{"formula": "dhcp aluminum", "case": "neutral aluminum vacancy (site 2 of 2), 48-atom supercell, elemental reference states", "xc": "LDA", "remark": "doubtful: it includes the strain energy of another functional's geometry", "formation energy E_f [eV]": 0.66}
{"formula": "Ge5Si", "sg": "R3", "case": "neutral Ge vacancy (site 5 of 6), 24-atom cell, Si-rich", "xc": "SCAN", "remark": "doubtful: it includes the strain energy of another functional's geometry", "formation energy E_f [eV]": 3.16}
{"formula": "silicon (Si)", "sg": "I4₁/amd", "case": "neutral interstitial copper atom, -0.8% biaxial (001) strain, 32-atom supercell, elemental reference states", "xc": "SevenNet-l3i5 (machine-learned potential)", "formation energy E_f [eV]": 1.21}
{"formula": "ordered In₀.₅Al₀.₅P₀.₅As₀.₅", "sg": "R3m", "case": "neutral aluminum self-interstitial, 28-atom supercell, elemental reference states", "xc": "r²SCAN", "remark": "doubtful: it includes the strain energy of another functional's geometry", "formation energy E_f [eV]": 3.29}
{"formula": "TaNb₂P₃", "sg": "P-6m2", "case": "neutral phosphorus-on-niobium antisite, 24-atom supercell, elemental reference states", "xc": "PET-OMat-S (machine-learned potential)", "formation energy E_f [eV]": 4.13}
{"formula": "ordered Ga₀.₅Al₁.₅O₃", "sg": "R3", "case": "neutral missing oxygen atom (site 1 of 2), 40-atom supercell, elemental reference states", "xc": "GGA-PBEsol", "remark": "doubtful: it includes the strain energy of another functional's geometry", "formation energy E_f [eV]": 5.61}
{"formula": "ordered Mg₀.₅Zn₀.₅O", "sg": "P-4m2", "case": "neutral missing oxygen atom, 32-atom supercell, elemental reference states", "xc": "LDA", "remark": "doubtful", "formation energy E_f [eV]": 5.36}
{"formula": "galena (lead sulfide)", "case": "neutral missing sulfur atom, 32-atom supercell, Pb-rich conditions", "xc": "PET-MAD-S 1.6 (machine-learned potential)", "formation energy E_f [eV]": 1.55}
{"formula": "ordered Ga₀.₆Al₀.₄As₀.₈Sb₀.₂", "sg": "R3m", "case": "neutral missing aluminum atom (next to 4 As), 30-atom supercell, elemental reference states", "xc": "GGA-PBEsol", "formation energy E_f [eV]": 3.54}
{"formula": "ordered Mg₀.₅Zn₀.₅SiN₂", "sg": "P2₁", "case": "neutral silicon-on-nitrogen antisite (site 2 of 4), 32-atom supercell, elemental reference states", "xc": "r²SCAN", "remark": "doubtful: it includes the strain energy of another functional's geometry", "formation energy E_f [eV]": 6.32}
{"formula": "ordered PtGe₀.₂₅Si₀.₇₅", "sg": "Pm", "case": "neutral missing platinum atom (site 3 of 4), 32-atom supercell, elemental reference states", "xc": "PET-OMAD-S (machine-learned potential)", "formation energy E_f [eV]": 1.79}
{"formula": "GeBiSb₃Te₇", "sg": "P3m1", "case": "neutral missing tellurium atom (site 1 of 7), 36-atom supercell, elemental reference states", "xc": "PET-OMat-S (machine-learned potential)", "remark": "doubtful: it includes the strain energy of another functional's geometry", "formation energy E_f [eV]": 1.12}
{"formula": "magnesium sulfide (MgS)", "sg": "P3m1", "case": "neutral missing magnesium atom (site 6 of 8), 64-atom supercell, Mg-rich conditions", "xc": "GGA-PBE", "formation energy E_f [eV]": 5.80}
{"formula": "ordered Sc₀.₄In₀.₄Al₀.₂N", "sg": "Imm2", "case": "neutral scandium-on-indium antisite (site 2 of 2), 30-atom supercell, elemental reference states", "xc": "GGA-PBEsol", "formation energy E_f [eV]": -4.74}
{"formula": "Ti₃NbB₄", "sg": "Pm", "case": "neutral niobium-on-titanium antisite (site 2 of 3), biaxially strained by -2.4% in the (010) plane (ordered-cell indices), supercell of 32 atoms, chemical potentials of the pure elements", "xc": "GGA-PBE", "formation energy E_f [eV]": 0.09}
{"formula": "calcium fluoride (CaF₂)", "sg": "Fm-3m", "case": "neutral missing calcium atom, 24-atom supercell, Ca-rich conditions", "xc": "revPBE", "formation energy E_f [eV]": 13.44}